Calculated properties

Al-terminated θ-CuAl2(110) / CsCl-type RhAl(110) junction, written bottom/top, 5:8 surface unit cells matched, mismatch strain up to 0.4%, each crystal twisted by 22° from the previous one (close-packed rows); DFT (r2SCAN) (remark: this method missed its lab check; an idealized interface); work of adhesion between CuAl2 (bottom) and RhAl (top) 2.35 J m⁻²
fcc Cu(111)/TiN(111)/fcc Cu(111) junction with 7 atomic layers of Ti-terminated rock-salt TiN, lowest layer named first, shared in-plane supercell holding 13:9:13 surface cells, peak strain 1%, angle between close-packed rows across the lower interface 14°, across the upper 14°, metal on both sides oriented alike; DFT (PBEsol) (remark: the same calculation in r2SCAN missed its lab check; an idealized interface); Wad between the TiN and the upper Cu 3.89 J m⁻²
bcc-Mo(110)/fcc-Ir(111) heterostructure, written bottom/top, 14:15 surface unit cells matched, mismatch strain up to 1.1%, each crystal twisted by 11° from the previous one (close-packed rows); RPBE (remark: the same calculation in r2SCAN missed its lab check; an idealized interface); Wad of the Mo/Ir interface with Mo below 4.43 J m⁻²
hcp Ru(0001) / D019 Al3Y(0001) junction, written bottom/top, 16:3 surface unit cells matched, mismatch strain up to 0.4%, each crystal twisted by 30° from the previous one (close-packed rows); DFT (PBEsol) (remark: the same calculation in r2SCAN missed its lab check; an idealized interface); work of adhesion between bottom Ru and top Al3Y 3.89 J m⁻²
the fcc Cu(111) / 4 atomic planes of fcc Ir(111) / fcc Cu(111) junction, listed from the bottom up, matched at 13:12:13 surface cells, strained by up to 2.1%, each crystal's close-packed rows turned from the last one's by 16° then 16°, the two leads aligned; DFT (r2SCAN) (remark: this method missed its lab check; an idealized interface); Wad (Ir/upper Cu) 3.33 J m⁻²
Si-terminated fluorite NiSi2(111) / 7 atomic planes of N-terminated rock-salt TiN(111) / Si-terminated fluorite NiSi2(111) junction, lowest layer named first, shared in-plane supercell holding 7:12:7 surface cells, peak strain 1.9%, angle between close-packed rows across the lower interface 11°, across the upper 11°, metal on both sides oriented alike; RPBE (remark: the same calculation in r2SCAN missed its lab check; an idealized interface); Wad (TiN/upper NiSi2) 1.39 J m⁻²
Mo(110)/NiAl(110) interface (bcc Mo, CsCl-type NiAl), written bottom/top, 6:4 surface unit cells matched, mismatch strain up to 2.5%, each crystal twisted by 16° from the previous one (close-packed rows); DFT (PBEsol) (remark: the same calculation in r2SCAN missed its lab check; an idealized interface); work of adhesion between bottom Mo and top NiAl 3.88 J m⁻²
MnP-type NiSi(010) / 4 atomic planes of bcc Mo(110) / MnP-type NiSi(010) junction, layers named in order from the bottom, domain matching 3:13:3 in surface cells, strain within 3.3%, close-packed rows offset in azimuth by 1° then 1° relative to the preceding layer; DFT (r2SCAN) (remark: this method missed its lab check; an idealized interface; a lower structure may exist); adhesion energy Wad between the Mo film and the top NiSi 3.98 J m⁻²
the coincidence interface of tetragonal MoSi2(110) with N-terminated wurtzite AlN(000-1), matched at 4:9 surface cells, rotated by 0.1°, AlN strained by -2.8% and -3.1%; r²SCAN+rVV10 (remark: the same calculation in r2SCAN missed its lab check; an idealized interface; a lower structure may exist); Wad 4.41 J m⁻²; work of separation, with each side retaining its own interfacial atoms 5.44 J m⁻²
bcc Mo(110)/TaN(111)/bcc Mo(110) junction with 11 atomic layers of Ta-terminated rock-salt TaN, layers named in order from the bottom, domain matching 6:5:6 in surface cells, strain within 0.9%, close-packed rows offset in azimuth by 19° then 19° relative to the preceding layer; DFT (r2SCAN) (remark: this method missed its lab check; an idealized interface); Wad between the TaN and the upper Mo 5.22 J m⁻²
C54 TiSi2(001) / 4 atomic planes of W2N (fcc metal with ordered N in half of its octahedral holes)(001) / C54 TiSi2(001) junction, in bottom-up order, commensurate supercell of 7:8:7 surface cells, at most 2.5% strain, close-packed directions of adjacent crystals misoriented by 14° then 14°, a shortest and c longest; RPBE (remark: the same calculation in r2SCAN missed its lab check; an idealized interface; a layer is distorted or partly rebuilt); Wad (W2N/upper TiSi2) 2.99 J m⁻²
the bcc W(110) / one sheet of graphene / bcc W(110) junction, listed from the bottom up, matched at 8:11:8 surface cells, strained by up to 2%, each crystal's close-packed rows turned from the last one's by 11° then 11°, taking the sheet's zigzag rows; vdW-DF-cx (remark: the same calculation in r2SCAN missed its lab check; an idealized interface; a layer is distorted or partly rebuilt); work of adhesion (between the graphene and the upper W) 1.44 J/m²
BCC Mo (001)/HCP Ru (10-10) heterostructure, written bottom/top, 7:6 surface unit cells matched, mismatch strain up to 1.5%, each crystal twisted by 11° from the previous one (close-packed rows); RPBE (remark: the same calculation in r2SCAN missed its lab check; an idealized interface; a lower structure may exist); Wad of the Mo/Ru interface with Mo below 4.29 J m⁻²
bcc W(110)/TiN(111)/bcc W(110) junction with 11 atomic layers of N-terminated rock-salt TiN, bottom-to-top order, commensurate at 10:9:10 surface unit cells, ≤1.3% strain, close-packed directions aligned; DFT (r2SCAN) (remark: this method missed its lab check; an idealized interface); Wad between the TiN and the upper W 4.41 J m⁻²
Ti-terminated C49 TiSi2(010) / 7 atomic planes of N-terminated rock-salt TiN(111) / Ti-terminated C49 TiSi2(010) junction, bottom-to-top order, commensurate at 3:5:3 surface unit cells, ≤2.2% strain, close-packed directions aligned; DFT (r2SCAN) (remark: this method missed its lab check; an idealized interface; a lower structure may exist); Wad (TiN/upper TiSi2) 3.46 J m⁻²
fcc Cu(111) / 3 atomic planes of Ta-terminated rock-salt TaN(111) / hcp Ru(0001) junction, layers named in order from the bottom, domain matching 13:9:12 in surface cells, strain within 1.4%, close-packed rows offset in azimuth by 14° then 30° relative to the preceding layer; RPBE (remark: the same calculation in r2SCAN missed its lab check; an idealized interface); work of adhesion (W_adh) of the TaN interlayer to the lower Cu 3.29 J m⁻²; Wad between the TaN and the upper Ru 4.92 J m⁻²
coincidence interface of Rh(111) with TiN(001), lattices matched 16:11 by surface cells, in-plane rotation 4.3°, TiN lattice strained to fit by 2.4% and -0.8%; RPBE (remark: the same calculation in r2SCAN missed its lab check; an idealized interface); Wad 1.41 J m⁻²
bcc Mo(110) / Al-terminated Cmmm Al2Ti(001) junction, written bottom/top, 14:4 surface unit cells matched, mismatch strain up to 2.4%, each crystal twisted by 5° from the previous one (close-packed rows); RPBE (remark: the same calculation in r2SCAN missed its lab check; an idealized interface); work of adhesion between bottom Mo and top Al2Ti 3.26 J m⁻²
hcp Ru(0001) / Ir2Si-terminated MnP-type IrSi(101) junction, ordered bottom → top, 12:3 lateral supercell, strained ≤2.1%, close-packed directions in parallel; DFT (PBEsol) (remark: the same calculation in r2SCAN missed its lab check; an idealized interface); work of adhesion between bottom Ru and top IrSi 4.15 J m⁻²
Ta-terminated rock-salt TaN(111) / MnP-type NiSi(010) junction, written bottom/top, 10:3 surface unit cells matched, mismatch strain up to 1.7%, each crystal twisted by 7° from the previous one (close-packed rows); RPBE (remark: the same calculation in r2SCAN missed its lab check; an idealized interface; a lower structure may exist); work of adhesion between TaN (bottom) and NiSi (top) 3.61 J m⁻²
bcc-Ta(110)/fcc-Cu(111) heterostructure, lowest-energy of 3 small configurations, bottom to top, 10:14 surface-cell matching, strain up to 1.6%, close-packed rows rotated 9° between crystals, ~50% of atoms randomly swapped between the two interface planes; RPBE (remark: the same calculation in r2SCAN missed its lab check; the mixing is imposed, and needn't be stable); work of adhesion of copper on tantalum, including the energy of demixing 2.02 J m⁻²
bcc Mo(110) / 4 atomic planes of hcp Ti(0001) / fcc Cu(111) junction, layers named in order from the bottom, domain matching 10:9:12 in surface cells, strain within 1.9%, close-packed rows offset in azimuth by 0° then 29° relative to the preceding layer; RPBE (remark: the same calculation in r2SCAN missed its lab check; an idealized interface); work of adhesion (between the lower Mo and the Ti) 4.20 J/m²; Wad (Ti/upper Cu) 2.72 J m⁻²
Mo(110)/RuAl(110) interface (bcc Mo, CsCl-type RuAl), ordered bottom → top, 4:2 lateral supercell, strained ≤2.8%, close-packed directions in parallel; DFT (r2SCAN) (remark: this method missed its lab check; an idealized interface; it has moments that may be an artifact); work of adhesion between bottom Mo and top RuAl 5.54 J m⁻²
fcc-Rh(111)/CsCl-structured RhAl(110) heterointerface, ordered bottom → top, 10:5 lateral supercell, strained ≤2.4%, close-packed directions in parallel; DFT (PBEsol) (remark: the same calculation in r2SCAN missed its lab check; an idealized interface); work of adhesion between bottom Rh and top RhAl 4.12 J m⁻²
the bcc Ta(110) / hcp Ru(0001) junction, the lowest in energy of 3 small samples, listed from the bottom up, matched at 9:11 surface cells, strained by up to 0.1%, each crystal's close-packed rows turned from the last one's by 5°, with about 25% of the atoms exchanged at random between the two interfacial planes; RPBE (remark: the same calculation in r2SCAN missed its lab check; the mixing is imposed, and needn't be stable); work of adhesion of ruthenium on tantalum, including the energy of demixing 5.05 J m⁻²
hcp Ru(0001) / Al3-terminated C15 Al2Ca(111) junction, ordered bottom → top, 4:1 lateral supercell, strained ≤2.2%, close-packed directions in parallel; DFT (r2SCAN) (remark: this method missed its lab check; an idealized interface); work of adhesion between bottom Ru and top Al2Ca 4.44 J m⁻²
RuAl(110) (CsCl-type) / TiN(111) (rock-salt, 11 atomic layers, N-terminated) / RuAl(110) (CsCl-type) stack, layers named in order from the bottom, domain matching 6:10:6 in surface cells, strain within 1.6%, close-packed rows offset in azimuth by 19° then 19° relative to the preceding layer; DFT (PBEsol) (remark: the same calculation in r2SCAN missed its lab check; an idealized interface); Wad (TiN/upper RuAl) 3.33 J m⁻²
Mo-terminated A15 Mo3Al(001) / 4 atomic planes of hcp Ru(0001) / Mo-terminated A15 Mo3Al(001) junction, layers named in order from the bottom, domain matching 4:15:4 in surface cells, strain within 2.3%, close-packed rows offset in azimuth by 14° then 14° relative to the preceding layer; DFT (r2SCAN) (remark: this method missed its lab check; an idealized interface; a layer is distorted or partly rebuilt; it has moments that may be an artifact; a lower structure may exist); adhesion energy Wad between the Ru film and the top Mo3Al 4.84 J m⁻²
the fcc Ir(111) / C40 NbSi2(0001) junction, listed from the bottom up, matched at 3:1 surface cells, strained by up to 0.9%, close-packed rows parallel; DFT (r2SCAN) (remark: this method missed its lab check; an idealized interface); work of adhesion between bottom Ir and top NbSi2 5.20 J m⁻²
bcc W(110) / Si-terminated fluorite CoSi2(111) junction, written bottom/top, 12:7 surface unit cells matched, mismatch strain up to 1.4%, each crystal twisted by 24° from the previous one (close-packed rows); DFT (r2SCAN) (remark: this method missed its lab check; an idealized interface); work of adhesion between bottom W and top CoSi2 3.89 J m⁻²
hcp Ru(0001) / L12 Ni3Si(111) junction, written bottom/top, 13:4 surface unit cells matched, mismatch strain up to 0.2%, each crystal twisted by 14° from the previous one (close-packed rows); DFT (PBEsol) (remark: the same calculation in r2SCAN missed its lab check; an idealized interface); work of adhesion between bottom Ru and top Ni3Si 4.28 J m⁻²
C54 TiSi2(001) / 4 atomic planes of hcp Ru(0001) / C54 TiSi2(001) junction, listed from the bottom up, matched at 1:3:1 surface cells, strained by up to 1.4%, close-packed rows parallel, with a the shortest axis and c the longest; DFT (r2SCAN) (remark: this method missed its lab check; an idealized interface); adhesion energy Wad between the Ru film and the top TiSi2 4.92 J m⁻²